SnCu$_{4}$Te$_{4}$ [I4/mmm] by r2SCAN+rVV10 => total magnetic moment per atom 0.00 Bohr magnetons per atom
SrTi3Ag5 [Pmma] by r2SCAN => total magnetic moment per atom 0.00 Bohr magnetons per atom